First-principles data

PBEsol on r²SCAN geometries gives F on O's site (2.0 Å into the orthorhombic Hf0.5Zr0.5O2 from the electrode's outer plane that the polarization points towards; nearest its centre are F at 0.0 Å, Hf at 2.1 Å and Hf at 2.2 Å) in a stack of orthorhombic Hf0.5Zr0.5O2 slab between the (111) surfaces of two TiN electrodes, with a further 5.6 O atoms per square nanometre (remark: atoms' shifts narrowly missed their lab check; one small model of the interface; the oxide has a head-to-head domain wall) a defect-induced initial-state Zr 3d core-level shift for one atom 3.4 Å from the defect center of 0.01 eV, a defect-induced initial-state Ti 2p core-level shift for one atom 3.5 Å from the defect center of -0.33 eV and a defect-induced initial-state Hf 4f core-level shift for one atom 3.6 Å from the defect center of -0.16 eV.